Simulation summary

- MgNiAg$_4$Si$_2$S$_8$ (No. 38): PET-OMat-S (machine-learned potential) bulk elastic modulus 54 GPa
- PbGeSi$_4$N$_8$ (No. 82): GFN1-xTB (tight binding) V/N 11.6 Å3/atom